We ran r²SCAN on DyNi4Si in Cmmm, No. 65 and found that its bulk modulus is 172 GPa.

We ran r²SCAN+rVV10 with HSE06 band edges on the tetragonal Sn(110)/trigonal MgO<sub>2</sub>H<sub>2</sub>(0001) interface (remark: this method failed a lab check: a barrier's change between two metals on one substrate) and found that its E<sub>c</sub> − E<sub>F</sub> at the interface is 5.11 eV and its E<sub>F</sub> − E<sub>v</sub> at the interface is 1.43 eV.

When In on CdSe(0001) is calculated with r²SCAN, the interface energy E<sub>int</sub> is -0.0670 J/m^2.

We ran r²SCAN+rVV10 on a cubic NaCl(100)/orthorhombic InVO<sub>4</sub>(011) junction and found that its work of separation per unit area is 0.534 J/m^2, its shortest nearest-neighbour distance across the interface is 2.22 Å and its interface dipole is -1.37 eV.

We ran r²SCAN+rVV10 on P63/mmc Co(10-10) on Fm-3m LiCl(100) (remark: this method failed a lab check: work of separation) and found that its work of separation per unit area is 0.442 J/m^2.

We ran r²SCAN+rVV10 with HSE06 band edges on PtO2 on TeO2 (remark: this method failed a lab check: barrier for holes) and found that its VBM of TeO<sub>2</sub> relative to PtO<sub>2</sub> is 1.52 eV.

When a bcc W(100)/rock-salt LiF(100) junction is calculated with r²SCAN+rVV10 (remark: this method failed a lab check: work of separation), the work of separation per unit area is 0.444 J/m^2.

When LiCoO2(10-14) (R-3m) covered by LiH(100) (Fm-3m) is calculated with r²SCAN+rVV10 with HSE06 band edges, the VBM of LiH relative to LiCoO<sub>2</sub> is -0.0608 eV and the CBM of LiH relative to LiCoO<sub>2</sub> is -0.351 eV.

When monolayer antimonene on NbSe2 is calculated with r²SCAN+rVV10, the unrelaxed W<sub>sep</sub> is 0.320 J/m^2, the monolayer–substrate separation is 3.21 Å, the contact work function is 5.80 eV and the shift of the vacuum level caused by the 2D overlayer is -0.926 eV.

We ran r²SCAN+rVV10 with HSE06 band edges on a cubic BaF<sub>2</sub>(111)/orthorhombic GeSe(001) heterostructure and found that its VBM of BaF<sub>2</sub> relative to GeSe is -4.24 eV and its CBM of BaF<sub>2</sub> relative to GeSe is 3.27 eV.

When the bcc Mo(110)/trigonal MgCl<sub>2</sub>(0001) interface is calculated with r²SCAN+rVV10 with HSE06 band edges (remark: this method failed a lab check: a barrier's change between two metals on one substrate), the E<sub>c</sub> − E<sub>F</sub> at the interface is 1.75 eV and the E<sub>F</sub> − E<sub>v</sub> at the interface is 5.26 eV.

When a hexagonal BeO(10-10)/orthorhombic AlGaN<sub>2</sub>(010) [wurtzite (10-10)] heterostructure is calculated with r²SCAN+rVV10 with HSE06 band edges, the VBM of BeO relative to AlGaN<sub>2</sub> is -1.71 eV and the CBM of BeO relative to AlGaN<sub>2</sub> is 3.50 eV.

When a hexagonal Ru<sub>7</sub>B<sub>3</sub>(10-10)/orthorhombic PbCl<sub>2</sub>(001) junction is calculated with r²SCAN+rVV10, the shortest nearest-neighbour distance across the interface is 2.40 Å and the interface dipole is 0.366 eV.

When LuIr3Ga2 in P6/mmm is calculated with GGA-PBEsol, the total magnetic moment per atom is 0.00 μB per atom.

When a tetragonal BaHI(001)/cubic Si(111) heterostructure is calculated with r²SCAN+rVV10 with HSE06 band edges, the VBM of BaHI relative to Si is -1.53 eV and the CBM of BaHI relative to Si is 0.850 eV.

When a rhombohedral CaSnF<sub>6</sub>(01-12)/fluorite CaF<sub>2</sub>(110) junction is calculated with r²SCAN+rVV10, the work of separation per unit area is 0.659 J/m^2, the shortest nearest-neighbour distance across the interface is 2.13 Å and the interface dipole is 1.27 eV.